DFT results

Crystal & Space group & Case & Method & Remark & Result \\
\hline
an isolated pair of neutral Ne and Zr atoms & - & lowest electronic state found, relative to the separate atoms & scalar-relativistic CCSD(T) & not checked against measurements; less sure, as one determinant describes the pair poorly & interaction energy (0.9 Å apart) 102.0 eV; interaction energy (1 Å apart) 66.86 eV \\
two-atom system of uncharged Ag and Ba in free space & - & lowest state found, E(AB) − E(A) − E(B) & scalar-relativistic Hartree-Fock & not checked against measurements & interaction energy (0.8 Å apart) 733.4 eV; interaction energy (0.9 Å apart) 464.1 eV; interaction energy (1 Å apart) 292.2 eV; interaction energy (1.1 Å apart) 185.2 eV; interaction energy (1.2 Å apart) 119.5 eV; interaction energy (1.3 Å apart) 78.59 eV \\
ceria (ceric oxide) & - & Nb_Ce defect & r2SCAN meta-GGA & this charge state isn't settled & distance from the Nb atom to its nearest neighbour, O (charge +2) 1.92 Å; displacement of the Nb atom from the lattice site (charge +2) 0.13 Å; distance from the Nb atom to its nearest neighbour, O (charge 0) 1.92 Å; displacement of the Nb atom from the lattice site (charge 0) 0.03 Å \\
2H-tungsten(IV) sulfide & - & Br_S defect & r²SCAN+rVV10 & - & unpaired electrons (charge +1) 0.0; unpaired electrons (charge 0) 1; local moment on the Br atom (charge 0, in its PAW sphere) 0.07 μB \\
lead(II) zirconate & Pbam, No. 55 & Gd_Zr defect, μi = μi(pure element) for every species & HSE06 hybrid DFT & a hybrid suits this metal reservoir poorly; the guest's 4f shell is frozen; not checked against measurements & formation energy with Fermi level in mid gap 1.39 eV; most stable charge with Fermi level in mid gap -1 e; formation energy with Fermi level at valence band top (charge -1) 3.34 eV \\
transition state in the aqueous cleavage of the In-O bond of In(OH)2(H2O)-OSi(OH)3 (a cluster model of a silicate of In) by acid hydrolysis with H3O⁺ & - & 3 further explicit waters, etchant at 1 mol/L, hydrolysis; at this point: In-O breaks & B3LYP-D4/C-PCM & - & In-O distance (bond to the leaving group) 2.782 Å; magnitude of the imaginary frequency 69 cm-1 \\
a-InGaZnO4 model prepared by cooling at 3 K/ps & - & Zn atom (bonded to 4 O; 3.52 Å from the defect) at interstitial H (charge -1; as H on metal; nearest metals Ga at 1.6 Å, In at 2.1 Å, Zn at 2.6 Å, Zn at 3.2 Å and Zn at 3.3 Å) & r2SCAN meta-GGA & not checked against measurements; a learned potential made the glass; usually not the lowest form at this charge; includes a lasting rearrangement of the glass; without the cell's charged background, about 0.2 eV higher per unit of positive charge; with the core hole its sign may differ & initial-state Zn 1s binding-energy shift (relative to its element's mean in the defect-free film) 0.11 eV; initial-state Zn 1s binding-energy shift (relative to the same atom without the defect) 0.13 eV \\
hydroxylated α-Al2O3(0001), with 15.3 bridging OH per nm² & - & Hf atom (in Cl3Hf; bonded to 3 Cl, and to 3 O of the surface) of the adsorbed product of the step O-H* + HfCl4 → O-HfCl3* + HCl, coverage 0.73 per nm² & PBEsol ΔSCF on r²SCAN+rVV10 geometries & its lab check passed, but had no case like this; its calibration, in a metal, may not carry over; the product may have lower forms; less sure for a transition metal in a compound & core-level Hf 4f7/2 binding energy (from the vacuum level of the adsorbate-free surface, calibrated to one measured line) 20.67 eV \\
aqueous conversion of [Pb(C2O4)(H2O)2] (distorted seesaw, singlet, ligand bound by 2 carboxyl O) to [Pb(C2O4)(H2O)] (trigonal pyramidal, singlet, ligand bound by 2 carboxyl O) & - & balanced by liquid water; ligand, in any protonation state: oxalate & r²SCAN-D4/SMD//B3LYP-D4 with no outer waters & not checked against measurements & standard Gibbs energy change at 25 °C 1.8 kJ/mol \\
Si(100)-(2×1), with one F on each dimer atom & - & etch step (*Si)SnF3 + HF(g) → *SiH + SnF4(g) (HF breaking the last Sn-Si back bond; once the site has reacted with 2 F2; Sn in place of the reacting Si atom), 1.18 nm² cell & r²SCAN+rVV10 & not checked against measurements; may include the relief of strain in an etched pit & reaction energy (from the separated reactants to the separated products) 0.77 eV; reaction energy (from the separated reactants to the adsorbed products, before desorption) 0.20 eV; desorption energy of the gaseous product 0.57 eV \\
two-atom system of uncharged Cu and W in free space & - & lowest state found, E(AB) − E(A) − E(B) & scalar-relativistic LDA & not checked against measurements & interaction energy (0.35 Å apart) 7579.0 eV; interaction energy (0.4 Å apart) 5101.1 eV; interaction energy (0.45 Å apart) 3557.8 eV; interaction energy (0.5 Å apart) 2549.3 eV; interaction energy (0.6 Å apart) 1357.8 eV; interaction energy (0.7 Å apart) 733.0 eV \\
dissociation of gaseous CH3CHFCH3 into CH3CHF and CH3 & - & parent molecule: 2-fluoropropane & B2GP-PLYP-D3(BJ)//ωB97X-D3(BJ) & not checked against measurements & bond dissociation energy at 0 K 3.78 eV \\
the gas-phase oxidative addition WCp2 + CH4 → WH(CH3)Cp2 & - & - & transition-state theory with Eckart tunneling on r²SCAN-D4//ωB97X-D3(BJ) & the same calculation in ωB97M-V missed its lab check on rates; needs a change of spin, so may be far slower; may be far slower at low pressure; a path in another spin may be far faster; strong spin-orbit coupling is left out & log10 of the rate constant in cm³ molecule⁻¹ s⁻¹ (100 °C, triplet path, high-pressure limit) -34.5; log10 of the rate constant in cm³ molecule⁻¹ s⁻¹ (200 °C, triplet path, high-pressure limit) -29.8; log10 of the rate constant in cm³ molecule⁻¹ s⁻¹ (300 °C, triplet path, high-pressure limit) -26.7; log10 of the rate constant in cm³ molecule⁻¹ s⁻¹ (400 °C, triplet path, high-pressure limit) -24.5 \\
the reaction COH* → OH* + C* on Ru(10-11) & - & - & RPBE//rev-vdW-DF2 & not checked against measurements & reaction energy (each species adsorbed separately) -0.52 eV \\
α-titanium & P63/mmc, No. 194 & (10-11) surface orientation, in-plane transport direction orthogonal to [-12-10], no grain boundaries, purely diffuse surface scattering & PBEsol + a Boltzmann size-effect model & the lattice has imaginary phonons at 295 K in one or more functionals & thin-film resistivity at 295 K (5 nm thick) 58.0 μΩ cm; thin-film resistivity at 295 K (10 nm thick) 52.5 μΩ cm; thin-film resistivity at 295 K (20 nm thick) 50.0 μΩ cm \\
scandium-doped tetragonal ZrO2 (space group P42/nmc) with Sc on 6.25% of its cation sites and compensating vacancies on 1.56% of its O sites & - & polar-phase (111) in-plane lattice, ε∥ = +3%, this phase in its lowest-energy epitaxial orientation, single quasirandom Zr30Sc2O63 supercell & GGA-PBEsol & not checked against measurements; the tetragonal cell is distorted, and is tetragonal only on average & mean optical permittivity 5.39 \\
step NH3* + Br* → NH2* + HBr* on Mo(110) with a preadsorbed Br coverage of 6.2 nm⁻² & - & A = 1.12 nm² & harmonic transition-state theory on rev-vdW-DF2 & this method missed its lab check on clean surfaces' barriers; the barrier may be too high, as the path starts above the reactants' lowest state & log10 of the forward rate constant in s⁻¹ (200 °C, per site at unit coverages) -8.5; log10 of the forward rate constant in s⁻¹ (300 °C, per site at unit coverages) -4.7; log10 of the forward rate constant in s⁻¹ (400 °C, per site at unit coverages) -2.1; log10 of the backward rate constant in s⁻¹ (300 °C, per site at unit coverages) 8.3 \\
the gas-phase reaction Hf(OMe)3(OiPr) → Hf(OMe)2(OiPr) + OMe & - & - & CCSD(T)//PBE0-D3(BJ) & not checked against measurements & bond dissociation enthalpy at 298 K 496.2 kJ/mol \\
gas-phase dissociative ionization e⁻ + Ge(SMe)4 → Ge(SMe)3 + SMe⁺ + 2 e⁻ & - & - & r²SCAN-D4//ωB97X-D3(BJ) & not checked against measurements & thermochemical threshold energy at 0 K 11.99 eV \\
the reaction cyclo[C(CH2CH3)CH2CH2CH2CH]* → cyclo[C(CH2CH3)CH2CH2CHCH]* + H* on Rh(111) & - & - & optB88-vdW//rev-vdW-DF2 & the same calculation in rev-vdW-DF2 missed its lab check & activation barrier from the adsorbed reactant 0.43 eV; energy of the transition state relative to the gas-phase reactant -0.99 eV \\
Sb-doped 4H-SiC (P6₃mc, 1.0×10²¹ cm⁻³, 2.08% of C sites substituted) & - & uncharged dopants in a regular array, each on a hexagonal site next to 4 silicon atoms, r2SCAN lattice as before doping, 3m symmetry at the dopant, SOC ignored & HSE06 on r²SCAN geometries & this method missed its lab check; another form is close in energy, and other methods may prefer it & optical effective mass (undoped host with as many electrons in rigid bands) 0.421 m_e; unscreened plasma energy (undoped host with as many electrons in rigid bands) 1.82 eV \\
cleavage of the Ge-H bond in Ge(GeH3)3-H (Ge cluster model) by aqueous OH⁻ & - & 3 extra explicit H2O, [etchant] = 1 M, direct route, no adduct & r²SCAN-D4/SMD//B3LYP-D4 & this method missed its lab check; no saddle was found, so a constrained structure stands in for it & Gibbs energy of the first transition state relative to the separated reactants (Ge-O forms and Ge-H breaks, 25 °C) 126.8 kJ/mol \\
AlH2Br(ads) → AlH2(ads) + Br(ads) on Al-terminated γ-TiAl(110) & - & - & rev-vdW-DF2 & - & Al-Br distance in the transition state (breaking bond) 3.36 Å; magnitude of the transition state's imaginary frequency (rigid slab) 43 cm-1; net Bader charge on the adsorbate in the transition state -1.34 e; zero-point correction to the forward barrier -0.05 eV \\
gaseous XeF4 & - & name: xenon tetrafluoride & ωB97M-V//ωB97X-D3(BJ) & - & F 2p share of the extra electron's orbital in the relaxed anion 65 %; Xe 5p share of the extra electron's orbital in the relaxed anion 32 %; root-mean-square radius of the extra electron's orbital in the relaxed anion 1.7 Å \\